Calculated properties

1. clean rutile TiO2(110) surface, etch step CF4(g) → CF3 (on 1 O and 1 Ti) + F (on 1 Ti) (CF4 breaking its C-F bond), 1.15 nm² supercell: r2SCAN+rVV10 (remark: sensitive to the slab's thickness) F-C distance at the transition state (a bond that the reaction breaks) 2.22 Å, lower bound on the transition state's imaginary frequency 248 cm-1
2. bare monoclinic HfO2(001), etch step CH3F(g) → CH3 (on 1 O) + F (on 2 Hf) (CH3F breaking its C-F bond), 1.06 nm² cell: r2SCAN+rVV10 (remark: the surface is metastable, as it has a lower form) F-C distance at the transition state (a bond that the reaction breaks) 2.01 Å, lower bound on the transition state's imaginary frequency 523 cm-1